the reaction SiH2CH3* → CH3* + SiH2* on Si-terminated ZrSi2(021) (axes c < a < b)
functional: rev-vdW-DF2
remark: not checked against measurements
energy of reaction with all species adsorbed separately: -0.21 eV

low-density amorphous InGaZnO4 (5.24 g/cm³), O atom (neighbours Ga at 1.81 Å (which has 4 O), Zn at 1.87 Å (3 O), Zn at 1.98 Å (4 O)), defect-free, quenched sample 6, 1 eV broadening, energy scale calibrated to ZnO's measured peak
functional: r2SCAN with a full core hole
remark: not checked against measurements; a learned potential made the glass
cross section at the 1st of 2 maxima in the O K-edge NEXAFS spectrum: 1.09 Mb
σ_abs at O K-edge peak 2 of 2: 1.12 Mb